First-principles data

Q: What does GGA-PBEsol give for the (1 0 0) facet of NbNiTa [Fddd] (thickness t = 7.5 Å)?
A: The surface energy is 2.68 J/m2.

Q: What does PET-OMat-S (machine-learned potential) give for In4Au8Bi3Sb [Fmm2]?
A: The shear modulus (Hill average) is 14.43 GPa, the Young's modulus (Hill average) is 40.34 GPa, the highest zone-centre vibration of the computed cell is 156.3 cm⁻¹, the energy of mixing from InAu2Bi and InAu2Sb in the Pmma structure is -1.586 meV/atom, the Poisson's ratio (Hill average) is 0.398 and the longitudinal speed of sound in a polycrystal is 2.702 km/s.